Computed values

[HSE06 ΔSCF on r2SCAN+rVV10 geometries] OH-terminated m-HfO2(-111) (terminal OH: 2.3 nm⁻², bridging OH: 2.3 nm⁻²), surface Hf atom (bonded to 6 O, and to Cl of the adsorbate; 1.8 Å below the adsorbate-free surface's top heavy atom) beside the adsorbed product of the step O-H* + VOCl3 → O-VOCl2* + HCl, coverage 0.76 per nm² (remark: its lab check passed, but had no case like this; its calibration, in a metal, may not carry over; the product may have lower forms; less sure for a transition metal in a compound): BE(Hf 4f7/2) relative to E_vac of the surface prior to adsorption (single-line experimental calibration) = 21.41 eV
[r2SCAN+rVV10] α-cristobalite SiO2(101) with 4.9 single silanols per nm², etch step (*CH2)2(*O)SiF + H(g) → (*CH2)2SiF• + *OH (H• breaking the Si-O back bond, from the O side; CH2 in place of two of the site's O neighbours), 1.63 nm² cell (remark: this method missed its lab check on barriers; a lower path may exist; semilocal DFT tends to lower or remove radicals' barriers): intrinsic activation barrier (referenced to the adsorbed reactants) = 1.67 eV, E(TS) − E(separated reactants) = 1.58 eV, backward activation energy Ea,b = 0.52 eV